Calculated properties

crystal  space group  method  calculated band gap [eV]
ScAgSe<sub>2</sub>  P-3m1, No. 164  HSE06 hybrid DFT  1.52
Sc<sub>3</sub>Zn<sub>6</sub>TlK<sub>2</sub>O<sub>12</sub>  C2/m, No. 12  r2SCAN meta-GGA  2.81
NbSc<sub>4</sub>N<sub>5</sub>  I4/m, No. 87  r2SCAN meta-GGA  0.00
Sc2Ti2O7  C2/m  HSE06 hybrid DFT  4.04